Calculated properties

With HSE06, we obtain for As on Si's site next to F on O's site in α-quartz SiO2 [P3221] (charge +1, spin 1/2, about C1 symmetry, nucleus: O with 2 Si at 1.61 to 1.63 Å, 3.13 Å from the atom with the most spin) (remark: this charge is never the stable one) an isotropic ¹⁷O hyperfine constant A_iso of -4.38 MHz, an anisotropic part b of the ¹⁷O hyperfine interaction (A∥ = a_iso + 2b) of -1.60 MHz, an eQV_zz/h at the ¹⁷O nucleus of -5.21 MHz, a nuclear quadrupole coupling asymmetry η of 0.28, a ∫(ρ↑ − ρ↓) dV over the atom's Voronoi cell of 0.012 electrons and a net s-electron spin within the atom's projector augmented-wave sphere of 0.001 electrons.
With DD-PBE0 on HSE06 geometries, we obtain for substitutional Cr on the Hf site in monoclinic hafnia [P21/c] (charge +1, spin 1/2, about C1 symmetry, nucleus: O with 1 Cr at 1.64 Å and 2 Hf at 2.40 to 2.52 Å, 1.64 Å from the atom with the most spin) an isotropic ¹⁷O hyperfine constant A_iso of 12.9 MHz, an anisotropic part b of the ¹⁷O hyperfine interaction (A∥ = a_iso + 2b) of -7.92 MHz, an eQV_zz/h at the ¹⁷O nucleus of 1.16 MHz and a ∫(ρ↑ − ρ↓) dV over the atom's Voronoi cell of -0.157 electrons.